Simulation summary

formula  space group  system  theory  result  experimental value
InSbSe$_3$  R3m  ISPIN = 1  r²SCAN+rVV10  density 5.51 g/cm³; cohesive energy 3.14 eV/atom  InSbSe3 (α, orthorhombic): density 6.16 g/cm³
barium zinc selenide Ba$_2$ZnSe$_3$  P4/nmm  ISPIN = 1  r2SCAN  density 5.16 g/cm³; cohesive energy 3.98 eV/atom; states at Fermi level 0.083 per eV per atom  -
manganese ruthenium phosphide Mn$_2$RuP$_3$  Pnma  -  r2SCAN  density 6.49 g/cm³; energy above competing phases 26 meV/atom; cohesive energy 4.41 eV/atom; states at Fermi level 0.25 per eV per atom  -
lanthanum bismuth scandium oxide LaBi$_2$ScO$_6$  P2$_1$  -  r²SCAN+rVV10  density 7.93 g/cm³; energy above competing phases 61 meV/atom; cohesive energy 5.62 eV/atom  -
YMo3O6  Ia-3  -  r²SCAN+U  density 6.02 g/cm³; energy above competing phases 127 meV/atom  -
CuFe$_2$O$_2$F$_4$  P4$_2$nm  -  r²SCAN+U  density 4.71 g/cm³; energy above competing phases 73 meV/atom  -
manganese iron hafnium nitride MnFeHfN$_3$  Cm  -  r2SCAN  density 7.72 g/cm³; energy above competing phases 45 meV/atom; cohesive energy 5.69 eV/atom  -
Ni2ZrO4  P-4m2  -  r²SCAN+U  density 5.68 g/cm³; energy above competing phases 57 meV/atom  -
SrMnGeO$_5$  C2/m  -  r²SCAN+U  density 5.27 g/cm³; energy above competing phases 1 meV/atom  -
Y2Mn3Ru3Al2B2  Cm  -  r2SCAN  density 6.54 g/cm³; energy above competing phases 100 meV/atom; cohesive energy 5.12 eV/atom; states at Fermi level 0.63 per eV per atom  -
copper palladium aluminum oxide Cu$_4$PdAl$_5$O$_{10}$  R-3m  -  r2SCAN  density 5.45 g/cm³; energy above competing phases 4 meV/atom; cohesive energy 5.58 eV/atom; states at Fermi level 0.02 per eV per atom  -
La6NbNi  Imma  -  r2SCAN  density 6.29 g/cm³; energy above competing phases 40 meV/atom; cohesive energy 4.38 eV/atom; states at Fermi level 0.98 per eV per atom  -